Simulation summary

At the MACE-MPA-0 (machine-learned potential) level, beta-MoZnO4 (ε = +3% along [001], all other strain components zero) shows a lowest ω_opt(Γ) (< 0 if imaginary) of 53.30 cm⁻¹.
At the MACE-MPA-0 (machine-learned potential) level, the Hf-Zr-Co-Zn compound HfZrCo2Zn [Imm2] (ε = +2.25% along [010], all other strain components zero) shows a lowest ω_opt(Γ) (< 0 if imaginary) of 99.14 cm⁻¹.
According to r2SCAN+D3(BJ), bismuth indium sulfide (BiInS3) [Cmc2_1] has a lowest ω_opt(Γ) (< 0 if imaginary) of 24.62 cm⁻¹.
According to r2SCAN+D3(BJ), Nb3Te2 [I4/mmm] (+2% biaxial strain in the (001) plane, other dimensions held) has a lowest ω_opt(Γ) (< 0 if imaginary) of 42.68 cm⁻¹.